First-principles data

Compound  Space group  Case  Theory  Minimum MLIP antisite pair formation energy (cells relaxed with the MLIP, not with DFT) [eV]  Machine-learned potential energy difference, lowest competing ordering minus the given structure, in cells relaxed by that potential and not by DFT (smallest cells, or any size if clearly below that structure) [meV per atom]
Pd2AgSn  Fm-3m, cubic  pair: Ag Pd  a learned potential  0.54  131
ZrNiSb  Pnma, orthorhombic  pair: Ni Sb  a learned potential  3.04  67
La3SbSe3  R3c, rhombohedral  pair: Sb Se  a learned potential  0.04  -3